formula & system & method & remark & result \\
\hline
amorphous In-Zn oxide (In:Zn = 1:5) & Zn atom (bonded to 4 O; 3.61 Å from the defect) at interstitial H (charge -1; as a hydroxyl; nearest metals Zn at 2.5 Å, Zn at 2.6 Å, Zn at 2.6 Å, Zn at 2.7 Å and In at 2.7 Å) & LAK on r²SCAN geometries & such values missed their lab check; a learned potential made the glass; it may ionize in a larger cell; metals trap two of the electrons, and in HSE06 such forms are almost never as stable as charge +1; includes a lasting rearrangement of the glass & ⁶⁷Zn NMR quadrupolar coupling parameter C_Q 17.3 MHz \\
reactant-side complex (gas-phase protolysis, TaBr5 + PH3 → Ta(PH2)Br4 + HBr) & singlet state & PBE0-D3(BJ)//ωB97X-D3(BJ) & not checked against measurements & relative enthalpy at 298 K (vs. separated reactants) -74.7 kJ/mol \\